DFT results

When Si on N's site next to a vacancy of N in beta-Si3N4 (space group P63/m) (on the N site with 3 Si neighbours at a mean 1.73 Å and the N site with 3 Si neighbours at a mean 1.74 Å, net spin 0 μB at charge +2 and 1 μB at charge +1, in a metastable form at charge +2) is calculated with HISS (remark: such barriers missed their lab check, and real ones can be far lower), the hole capture barrier E_b (classical, CCD, initial charge state q = +1) is 0.21 eV and the Marcus barrier for hole capture in charge state +1 is 0.14 eV. We ran DFT (r2SCAN) on P at the Hf position (P_{Hf}) in m-HfO₂ (spin magnetic moments of 0 and 1 μB in charge states +1 and 0, respectively, metastable in charge state +1) (remark: one charge is never the lowest (negative U); the carrier changes its orbital on the way; one vibration describes it poorly; from an extrapolated curve; such barriers missed their lab check, and real ones can be far lower) and found that its height of the crossing point above the initial-state minimum in the configuration coordinate diagram, electron capture at q = +1 is 0.19 eV and its electron capture barrier from Marcus theory (initial charge state +1) is 0.02 eV.